Computed values

## amorphous form of Ga<sub>2</sub>O<sub>3</sub>, Ga atom (neighbours O at 1.87, 1.87, 1.88 and 1.91 Å; nearest metal Ga at 2.91 Å; 5.19 Å from the defect) at interstitial H (charge 0; as a hydroxyl; nearest metals Ga at 2.2 Å, Ga at 2.6 Å, Ga at 2.7 Å, Ga at 2.7 Å and Ga at 2.7 Å)
HSE06 on r2SCAN geometries results
remark: not checked against measurements; a learned potential made the glass; this method's Ga and In couplings were 30 to 70% too small in two measured radicals; the isotropic part lacks core polarization; this form is never the stable one in HSE06
isotropic hyperfine coupling a<sub>iso</sub> of gallium-69: 39.9 MHz
⁶⁹Ga principal HFCC (smallest in magnitude): 38.4 MHz
principal ⁶⁹Ga hyperfine coupling constant of intermediate magnitude: 38.8 MHz
largest-magnitude principal value of the ⁶⁹Ga hyperfine tensor: 42.5 MHz

## amorphous Ga-Zn-O with Ga:Zn = 1:1, Ga atom (neighbours O at 1.78, 1.83, 1.84 and 1.87 Å; nearest metal Ga at 3.00 Å; 4.94 Å from the defect) at an O vacancy holding one H (charge 0; as H on metal; the missing O was bonded to 2 Ga and 2 Zn; nearest metals Zn at 1.9 Å, Ga at 2.1 Å, Ga at 2.1 Å, Zn at 2.3 Å and Zn at 3.2 Å)
HSE06 on r2SCAN geometries results
remark: not checked against measurements; a learned potential made the glass; this method's Ga and In couplings were 30 to 70% too small in two measured radicals; the isotropic part lacks core polarization; this form is never the stable one in HSE06
isotropic hyperfine coupling a<sub>iso</sub> of gallium-69: -30.9 MHz
⁶⁹Ga principal HFCC (smallest in magnitude): -30.1 MHz
principal ⁶⁹Ga hyperfine coupling constant of intermediate magnitude: -30.9 MHz
largest-magnitude principal value of the ⁶⁹Ga hyperfine tensor: -31.8 MHz

## amorphous In-Ga-O with In:Ga = 1:1, Ga atom (neighbours O at 1.83, 1.84 and 1.87 Å; H at 1.98 Å; nearest metal Ga at 2.92 Å; 1.98 Å from the defect) with the most spin in its sphere at an O vacancy holding two H (charge +1; as H2; the missing O was bonded to 3 Ga; nearest metals Ga at 1.8 Å, Ga at 2.2 Å, Ga at 2.3 Å, Ga at 3.3 Å and In at 3.4 Å)
HSE06 on r2SCAN geometries results
remark: not checked against measurements; a learned potential made the glass; it may ionize in a larger cell; this method's Ga and In couplings were 30 to 70% too small in two measured radicals; the isotropic part lacks core polarization; this form is never the stable one in HSE06
isotropic hyperfine coupling a<sub>iso</sub> of gallium-69: 1274 MHz
⁶⁹Ga principal HFCC (smallest in magnitude): 1224 MHz
principal ⁶⁹Ga hyperfine coupling constant of intermediate magnitude: 1225 MHz
largest-magnitude principal value of the ⁶⁹Ga hyperfine tensor: 1375 MHz

## amorphous multicomponent oxide with In, Ga and Zn cations in a mole ratio of 1:4:1, Ga atom (neighbours O at 1.83, 1.88 and 1.95 Å; nearest metal Zn at 3.04 Å; 1.77 Å from the defect) with the most spin in its sphere at an O vacancy (charge +1; the missing O was bonded to 3 Ga; nearest metals Ga at 1.8 Å, Ga at 2.4 Å, Ga at 2.8 Å, Ga at 2.9 Å and Ga at 3.1 Å)
LAK on r2SCAN geometries results
remark: not checked against measurements; a learned potential made the glass; the isotropic part lacks core polarization; this form is never the stable one in HSE06
isotropic hyperfine coupling a<sub>iso</sub> of gallium-69: 3187 MHz
⁶⁹Ga principal HFCC (smallest in magnitude): 3101 MHz
principal ⁶⁹Ga hyperfine coupling constant of intermediate magnitude: 3103 MHz
largest-magnitude principal value of the ⁶⁹Ga hyperfine tensor: 3358 MHz

## amorphous form of InGaZnO<sub>4</sub>, Ga atom (neighbours O at 1.78, 1.81 and 1.90 Å; nearest metal Zn at 2.77 Å; 1.73 Å from the defect) with the most spin in its sphere at an O vacancy (charge +1; the missing O was bonded to 2 Ga and 1 Zn; nearest metals Ga at 1.7 Å, Ga at 1.8 Å, Zn at 2.0 Å, In at 3.7 Å and Zn at 3.8 Å)
LAK on r2SCAN geometries results
remark: not checked against measurements; a learned potential made the glass; the isotropic part lacks core polarization; this form is never the stable one in HSE06
isotropic hyperfine coupling a<sub>iso</sub> of gallium-69: 1096 MHz
⁶⁹Ga principal HFCC (smallest in magnitude): 1039 MHz
principal ⁶⁹Ga hyperfine coupling constant of intermediate magnitude: 1042 MHz
largest-magnitude principal value of the ⁶⁹Ga hyperfine tensor: 1207 MHz

## amorphous multicomponent oxide with In, Ga and Zn cations in a mole ratio of 1:3:2, Ga atom (neighbours O at 1.86, 1.86, 1.89 and 1.98 Å; nearest metal Ga at 2.98 Å; 2.1 Å from the defect) at an O vacancy (charge +1; the missing O was bonded to 1 In and 2 Ga; nearest metals In at 2.1 Å, Ga at 2.1 Å, Ga at 2.8 Å, Ga at 3.2 Å and Ga at 3.3 Å)
HSE06 on r2SCAN geometries results
remark: not checked against measurements; a learned potential made the glass; it may ionize in a larger cell; this method's Ga and In couplings were 30 to 70% too small in two measured radicals; the isotropic part lacks core polarization; this form is never the stable one in HSE06
isotropic hyperfine coupling a<sub>iso</sub> of gallium-69: 203 MHz
⁶⁹Ga principal HFCC (smallest in magnitude): 194 MHz
principal ⁶⁹Ga hyperfine coupling constant of intermediate magnitude: 194 MHz
largest-magnitude principal value of the ⁶⁹Ga hyperfine tensor: 222 MHz

## amorphous In-Ga oxide (In:Ga = 1:5), Ga atom (neighbours O at 1.90, 1.92, 1.97, 1.99 and 2.03 Å; nearest metal Ga at 2.85 Å; 4.62 Å from the defect) at interstitial H (charge 0; as unbonded H; nearest metals Ga at 2.2 Å, Ga at 2.9 Å, Ga at 3.0 Å, Ga at 3.1 Å and Ga at 3.1 Å)
LAK on r2SCAN geometries results
remark: a learned potential made the glass; the isotropic part lacks core polarization; this form is never the stable one in HSE06
isotropic hyperfine coupling a<sub>iso</sub> of gallium-69: 9.6 MHz
⁶⁹Ga principal HFCC (smallest in magnitude): 8.1 MHz
principal ⁶⁹Ga hyperfine coupling constant of intermediate magnitude: 8.2 MHz
largest-magnitude principal value of the ⁶⁹Ga hyperfine tensor: 12.4 MHz

## amorphous Ga-Zn-O with Ga:Zn = 5:1, Ga atom (neighbours O at 1.84, 1.88 and 1.89 Å; nearest metal Ga at 3.17 Å; 1.64 Å from the defect) with the most spin in its sphere at an O vacancy (charge +1; the missing O was bonded to 3 Ga; nearest metals Ga at 1.6 Å, Ga at 2.3 Å, Ga at 2.5 Å, Ga at 2.9 Å and Ga at 3.3 Å)
HSE06 on r2SCAN geometries results
remark: not checked against measurements; a learned potential made the glass; it may ionize in a larger cell; this method's Ga and In couplings were 30 to 70% too small in two measured radicals; the isotropic part lacks core polarization; this form is never the stable one in HSE06
isotropic hyperfine coupling a<sub>iso</sub> of gallium-69: 3054 MHz
⁶⁹Ga principal HFCC (smallest in magnitude): 2977 MHz
principal ⁶⁹Ga hyperfine coupling constant of intermediate magnitude: 2978 MHz
largest-magnitude principal value of the ⁶⁹Ga hyperfine tensor: 3208 MHz

## amorphous In-Ga-Zn oxide (In:Ga:Zn = 1:1:2), Ga atom (neighbours O at 1.78, 1.82, 1.87 and 2.03 Å; nearest metal Zn at 2.90 Å; 4.48 Å from the defect) at interstitial H (charge 0; as H on metal; nearest metals Zn at 1.6 Å, Zn at 2.1 Å, Zn at 2.8 Å, Zn at 3.2 Å and In at 3.3 Å)
HSE06 on r2SCAN geometries results
remark: a learned potential made the glass; the structure isn't a minimum in HSE06; this method's Ga and In couplings were 30 to 70% too small in two measured radicals; the isotropic part lacks core polarization; this form is never the stable one in HSE06
isotropic hyperfine coupling a<sub>iso</sub> of gallium-69: 37.9 MHz
⁶⁹Ga principal HFCC (smallest in magnitude): 32.5 MHz
principal ⁶⁹Ga hyperfine coupling constant of intermediate magnitude: 33.4 MHz
largest-magnitude principal value of the ⁶⁹Ga hyperfine tensor: 47.7 MHz

## amorphous multicomponent oxide with In, Ga and Zn cations in a mole ratio of 1:2:1, Ga atom (neighbours O at 1.81, 1.82 and 1.90 Å; nearest metal Zn at 2.78 Å; 1.78 Å from the defect) with the most spin in its sphere at an O vacancy (charge +1; the missing O was bonded to 1 In, 2 Ga and 1 Zn; nearest metals Ga at 1.8 Å, In at 1.9 Å, Ga at 2.1 Å, Zn at 2.5 Å and Zn at 3.5 Å)
HSE06 on r2SCAN geometries results
remark: not checked against measurements; a learned potential made the glass; this method's Ga and In couplings were 30 to 70% too small in two measured radicals; the isotropic part lacks core polarization; this form is never the stable one in HSE06
isotropic hyperfine coupling a<sub>iso</sub> of gallium-69: 965 MHz
⁶⁹Ga principal HFCC (smallest in magnitude): 898 MHz
principal ⁶⁹Ga hyperfine coupling constant of intermediate magnitude: 904 MHz
largest-magnitude principal value of the ⁶⁹Ga hyperfine tensor: 1093 MHz

## amorphous Ga-Zn-O with Ga:Zn = 2:1, Ga atom (neighbours O at 1.84, 1.85, 1.88 and 1.94 Å; nearest metal Ga at 2.75 Å; 2.06 Å from the defect) at an O vacancy (charge +1; the missing O was bonded to 3 Ga; nearest metals Ga at 1.9 Å, Ga at 2.1 Å, Ga at 2.4 Å, Ga at 2.8 Å and Zn at 3.1 Å)
r2SCAN results
remark: not checked against measurements; a learned potential made the glass; this method's Ga and In couplings were 30 to 70% too small in two measured radicals; the isotropic part lacks core polarization; this form is never the stable one in HSE06
isotropic hyperfine coupling a<sub>iso</sub> of gallium-69: 146 MHz
⁶⁹Ga principal HFCC (smallest in magnitude): 131 MHz
principal ⁶⁹Ga hyperfine coupling constant of intermediate magnitude: 134 MHz
largest-magnitude principal value of the ⁶⁹Ga hyperfine tensor: 172 MHz

## amorphous multicomponent oxide with In, Ga and Zn cations in a mole ratio of 1:1:4, Ga atom (neighbours O at 1.87, 1.89, 1.91 and 1.94 Å; nearest metal Zn at 3.16 Å; 1.93 Å from the defect) at an O vacancy (charge +1; the missing O was bonded to 2 Ga and 2 Zn; nearest metals Ga at 1.8 Å, Ga at 1.9 Å, Zn at 2.5 Å, Zn at 2.7 Å and Zn at 3.3 Å)
LAK on r2SCAN geometries results
remark: not checked against measurements; a learned potential made the glass; it may ionize in a larger cell; the isotropic part lacks core polarization; this form is never the stable one in HSE06
isotropic hyperfine coupling a<sub>iso</sub> of gallium-69: 139 MHz
⁶⁹Ga principal HFCC (smallest in magnitude): 132 MHz
principal ⁶⁹Ga hyperfine coupling constant of intermediate magnitude: 132 MHz
largest-magnitude principal value of the ⁶⁹Ga hyperfine tensor: 154 MHz

## amorphous In-Ga-O with In:Ga = 2:1, Ga atom (neighbours O at 1.82, 1.86 and 1.96 Å; nearest metal In at 2.84 Å; 2.68 Å from the defect) with the most spin in its sphere at an O vacancy holding one H (charge 0; as H on metal; the missing O was bonded to 2 In and 1 Ga; nearest metals In at 1.9 Å, In at 2.0 Å, Ga at 2.7 Å, In at 3.4 Å and In at 3.6 Å)
LAK on r2SCAN geometries results
remark: not checked against measurements; a learned potential made the glass; it may ionize in a larger cell; the isotropic part lacks core polarization; this form is never the stable one in HSE06
isotropic hyperfine coupling a<sub>iso</sub> of gallium-69: 2349 MHz
⁶⁹Ga principal HFCC (smallest in magnitude): 2267 MHz
principal ⁶⁹Ga hyperfine coupling constant of intermediate magnitude: 2267 MHz
largest-magnitude principal value of the ⁶⁹Ga hyperfine tensor: 2512 MHz

## amorphous Ga-Zn-O with Ga:Zn = 1:2, Ga atom (neighbours O at 1.79, 1.83 and 1.84 Å; nearest metal Ga at 2.88 Å; 1.75 Å from the defect) at an O vacancy (charge +1; the missing O was bonded to 2 Ga and 1 Zn; nearest metals Ga at 1.7 Å, Ga at 1.7 Å, Zn at 2.2 Å, Zn at 2.7 Å and Zn at 3.6 Å)
r2SCAN results
remark: not checked against measurements; a learned potential made the glass; this method's Ga and In couplings were 30 to 70% too small in two measured radicals; the isotropic part lacks core polarization; this form is never the stable one in HSE06
isotropic hyperfine coupling a<sub>iso</sub> of gallium-69: 345 MHz
⁶⁹Ga principal HFCC (smallest in magnitude): 301 MHz
principal ⁶⁹Ga hyperfine coupling constant of intermediate magnitude: 302 MHz
largest-magnitude principal value of the ⁶⁹Ga hyperfine tensor: 433 MHz

## amorphous multicomponent oxide with In, Ga and Zn cations in a mole ratio of 1:3:6, Ga atom (neighbours O at 1.79, 1.81, 1.86 and 1.92 Å; nearest metal Zn at 2.86 Å; 4.04 Å from the defect) at an O vacancy (charge +1; the missing O was bonded to 1 Ga and 3 Zn; nearest metals Ga at 1.8 Å, Zn at 1.9 Å, Zn at 2.1 Å, Zn at 2.6 Å and Zn at 3.3 Å)
r2SCAN results
remark: not checked against measurements; a learned potential made the glass; this method's Ga and In couplings were 30 to 70% too small in two measured radicals; the isotropic part lacks core polarization; this form is never the stable one in HSE06
isotropic hyperfine coupling a<sub>iso</sub> of gallium-69: 28.6 MHz
⁶⁹Ga principal HFCC (smallest in magnitude): 27.0 MHz
principal ⁶⁹Ga hyperfine coupling constant of intermediate magnitude: 27.2 MHz
largest-magnitude principal value of the ⁶⁹Ga hyperfine tensor: 31.6 MHz

## amorphous In-Ga-O with In:Ga = 1:2, Ga atom (neighbours O at 1.78, 1.84 and 1.85 Å; nearest metal In at 2.88 Å; 4.68 Å from the defect) with the most spin in its sphere at an O vacancy holding one H (charge 0; as H on metal; the missing O was bonded to 1 In and 2 Ga; nearest metals Ga at 1.6 Å, Ga at 1.7 Å, In at 2.9 Å, Ga at 3.1 Å and Ga at 3.2 Å)
HSE06 on r2SCAN geometries results
remark: not checked against measurements; a learned potential made the glass; this method's Ga and In couplings were 30 to 70% too small in two measured radicals; the isotropic part lacks core polarization; this form is never the stable one in HSE06
isotropic hyperfine coupling a<sub>iso</sub> of gallium-69: 1565 MHz
⁶⁹Ga principal HFCC (smallest in magnitude): 1486 MHz
principal ⁶⁹Ga hyperfine coupling constant of intermediate magnitude: 1487 MHz
largest-magnitude principal value of the ⁶⁹Ga hyperfine tensor: 1722 MHz

## amorphous multicomponent oxide with In, Ga and Zn cations in a mole ratio of 3:1:2, Ga atom (neighbours O at 1.83, 1.85 and 1.86 Å; nearest metal Ga at 3.10 Å; 1.73 Å from the defect) with the most spin in its sphere at an O vacancy (charge +1; the missing O was bonded to 2 In and 1 Ga; nearest metals Ga at 1.7 Å, In at 2.1 Å, In at 2.4 Å, Ga at 3.4 Å and Zn at 3.5 Å)
r2SCAN results
remark: not checked against measurements; a learned potential made the glass; this method's Ga and In couplings were 30 to 70% too small in two measured radicals; the isotropic part lacks core polarization; this form is never the stable one in HSE06
isotropic hyperfine coupling a<sub>iso</sub> of gallium-69: 1740 MHz
⁶⁹Ga principal HFCC (smallest in magnitude): 1678 MHz
principal ⁶⁹Ga hyperfine coupling constant of intermediate magnitude: 1680 MHz
largest-magnitude principal value of the ⁶⁹Ga hyperfine tensor: 1860 MHz

## amorphous multicomponent oxide with In, Ga and Zn cations in a mole ratio of 2:3:1, Ga atom (neighbours O at 1.82, 1.86, 1.86 and 1.86 Å; nearest metal In at 3.04 Å; 4.83 Å from the defect) at an O vacancy (charge +1; the missing O was bonded to 1 In, 2 Ga and 1 Zn; nearest metals Ga at 1.8 Å, Ga at 2.3 Å, In at 2.3 Å, Zn at 2.8 Å and Ga at 3.4 Å)
LAK on r2SCAN geometries results
remark: not checked against measurements; a learned potential made the glass; the isotropic part lacks core polarization; this form is never the stable one in HSE06
isotropic hyperfine coupling a<sub>iso</sub> of gallium-69: 43.8 MHz
⁶⁹Ga principal HFCC (smallest in magnitude): 41.2 MHz
principal ⁶⁹Ga hyperfine coupling constant of intermediate magnitude: 41.6 MHz
largest-magnitude principal value of the ⁶⁹Ga hyperfine tensor: 48.6 MHz